formula & space group & theory & result \\
\hline
Mg₃Y₂Hf & No. 123 & PET-OMAD-S (machine-learned potential) & G_Hill 24.65 GPa; E_VRH 63.24 GPa; C11 58.77 GPa; C12 41.94 GPa; C13 43.95 GPa; C33 60.30 GPa \\
MgBeGe₂P₄ & No. 82 & DFT (r2SCAN) & static k value 11.0 \\
NbRu₂Fe & No. 139 & DFT (r2SCAN) & spin polarization near EF -30.89 %; largest local magnetic moment (spin contribution) 3.477 Bohr magnetons \\
Ga₃ScO₆ & No. 148 & DFT (r2SCAN) & electron band mass 0.30 m_e \\